Calculated properties

Compound & Symmetry & System & Functional & Ionization potential (IP) [eV] \\
\hline
Ca2PF & Pmmn & (010) surface, 8.5 Å film & DFT (PBEsol) & 2.13 \\